Computed values

Formula & System & Functional & Remark & Layer-averaged cation Bader charge (cation layer 7) [e] & Layer-averaged cation Bader charge (cation layer 8) [e] \\
\hline
a shorted capacitor of polar (Pca21) Hf0.5Zr0.5O2 (001) between W(110) electrodes & 8 cation planes thick, ordered alloy, bcc W strained to fit the film, abrupt single-domain model, polarization counted from cubic fluorite, with Mo in place of the metal of the electrode's first plane at its top interface, polarized away from the top interface, planes counted from the interface that the polarization points away from & r²SCAN+rVV10 & not checked against measurements & 2.66 & 2.29 \\